DFT results

Within DFT-r2SCAN, PbCaBa2Te4 (No. 10) (remark: without LO-TO splitting) is found to have a maximum zone-center phonon frequency (no LO-TO splitting) of 163 1/cm.